Simulation summary

formula & symmetry & case & theory & remark & result \\
\hline
TaMn2Ga & P4/mmm & - & DFT-LDA & - & V/N 12.7 Å³ per atom \\
HfCaNa$_2$Te$_4$ & P2/m, #10 & -1% isotropic strain within the (010) plane & DD-PBE0 & - & calculated E$_{gap}$ 1.00 eV \\
Pt$_9$FeW$_2$ & P4/mmm, #123 & - & PBEsol+SOC & - & mean density of states in a window of roughly ±0.4 eV centred on E$_F$ 1.049 states/eV per atom; largest atomic spin magnetic moment 3.153 μB; max. abs. orbital moment on a single atom 0.075 μB \\
CuGe$_4$Se$_3$Te$_2$ & I4mm, #107 & - & DFT-LDA & - & V/N 21.9 Å³ per atom \\
GaZnScO$_4$ & R3m, #160 & (0001) biaxial strain, ε$_∥$ = +2.4%, ε$_⊥$ = 0 & GGA-PBEsol & - & calculated E$_{gap}$ 2.26 eV \\
CuRh & Pm$\bar{3}$m, #221 & - & MS-B86bl & - & total magnetic moment per atom 0.51 Bohr magnetons per atom \\
Mg$_6$Cd$_4$TeS$_3$Se$_6$ & Pm, #6 & - & MACE-MPA-0 (machine-learned potential) & - & V/N 27.8 Å³ per atom \\
PdLi$_2$S$_2$ & Cmc2$_1$, #36 & - & GGA-PBEsol & doubtful; without LO-TO splitting & ω$_{max}$(Γ) 346 1/cm \\